We ran r²SCAN on an O atom (bonded to 3 In; to 4 In without the defect; 3.77 Å from the defect) at an O vacancy (charge +2; the missing O was bonded to 2 In and 2 Zn; nearest metals Zn at 2.2 Å, In at 2.4 Å, In at 2.4 Å, Ga at 3.0 Å and Zn at 3.5 Å) in amorphous-phase InGaZnO₄ (remark: such values missed their lab check; a learned potential made the glass; includes a lasting rearrangement of the glass; the sign means little, as η is near 1) and found that its ¹⁷O quadrupole coupling C_Q (eQV_zz/h) is 3.35 MHz and its EFG asymmetry parameter η is 0.91.